Simulation summary

r2SCAN run on Y5Sn2Ge2 [Cmce] finished: volume = 26.6 Å³/atom
r2SCAN with spin–orbit coupling run on Sr3Ga2ZrO8 [P-3m1] finished: spin splitting of the valence band = 0.00 meV, k-linear spin-splitting coefficient of the valence band = 0.00 eV Å, SOC-induced conduction-band spin splitting = 0.00 meV, linear spin-splitting coefficient of the conduction band = 0.00 eV Å
r2SCAN run on Sc2MoFe5B2 [P4/mbm] finished: total magnetic moment per atom = 0.00 μB/atom
r2SCAN run on BaAl3Si [I4mm] finished: intensity reflection coefficient at 450 nm = 61 %, intensity reflection coefficient at 550 nm = 57 %, intensity reflection coefficient at 633 nm = 57 %, intensity reflection coefficient at 650 nm = 57 %
r2SCAN+rVV10 run on LiMnP2S6 [C2] finished: principal EFG component Vzz at the Li site = -0.041 ×10²¹ V/m², ηQ(Li) = 0.36, magnitude of the Li quadrupole coupling constant = 0.040 MHz, highest NQR transition frequency for Li = 0.020 MHz, principal EFG component Vzz at the Mn site = 3.38 ×10²¹ V/m², ηQ(Mn) = 0.21
r2SCAN+U run on CaLaMo2O8 [I-4] finished: magnitude of the La quadrupole coupling constant = 18.8 MHz, highest NQR transition frequency for La = 4.04 MHz
r2SCAN run on GaHf4S8 [F-43m] finished: mean Bader atomic volume of gallium = 15.1 Å3, mean Bader atomic volume of hafnium = 12.7 Å3, mean Bader atomic volume of sulfur = 27.0 Å3
r2SCAN run on LaYSbO2 [I4mm] finished: occupation n_5s per Sb atom = 1.7, normalized first moment of the occupied Sb 5s projected density of states about EF = -8.67 eV, occupation n_5p per Sb atom = 3.8, normalized first moment of the occupied Sb 5p projected density of states about EF = -1.66 eV, occupation n_2p per O atom = 4.8, normalized first moment of the occupied O 2p projected density of states about EF = -4.20 eV
r2SCAN run on YRh2Au [P4/mmm] finished: L* value = 75, CIELAB a* (+ red, − green) = 3, yellowness (b*) = -4, chroma C* = 5
r2SCAN run on BaHf2CuP4 [Cmcm] finished: small-sphere absorption in water over the 400–700 nm range = 14 μm²/μm³, small-sphere absorption in water over the 700–1350 nm range = 5.8 μm²/μm³
r2SCAN shifted to the HSE06 gap run on Ag2Cr2TiSe6 [P-31m] finished: refractive index in the long-wavelength limit = 3.60, optical permittivity ε_opt = 13.0, RI at 589 nm = 3.92, optical birefringence (λ → ∞) = 0.276, refractive-index anisotropy at 589 nm = 0.068, threshold energy for direct absorption of 1 per micrometer = 1.29 eV
r2SCAN run on W2MoMn3B4 [Amm2] finished: ρλ product along the least favorable axis = 30.1 ×10⁻¹⁶ Ω m²